First-principles data

Calculations on the coincidence interface of W(001) with TiN(001) (8:9 coincidence cell, rotation angle 45°, TiN strained by -0.2% and -0.2%) with PBEsol (remark: not checked against measurements; an idealized interface; a lower structure may exist) yield a work of separation on the W side of the interface, with the W interfacial layer left behind of 5.76 J m⁻².